{"formula": "Cd1 O5 Si1 Sn1", "sg": "C2/c, No. 15", "case": "substitutional Ga on the Si site (GaSi), 1 in 4", "xc": "HISS", "theoretical widest gap near the Fermi level [eV]": 2.774, "net spin moment of the cell [μB]": 1, "largest spin moment on one atom [μB]": 0.447}